| Crystal | Space group | Case | Functional | Remark | Result |
|---|---|---|---|---|---|
| SbTaC₂ | No. 186 | - | LAK | doubtful: it includes the strain energy of another functional's geometry | formation energy per atom 0.5 eV atom⁻¹ |
| zinc-blende magnesium sulfide | - | uniaxial [111] strain of +0.75% | DFT (r2SCAN) | - | strain-induced change in total energy 0.272 meV/atom; stress along the uniaxial loading direction (positive for tension) 0.617 GPa |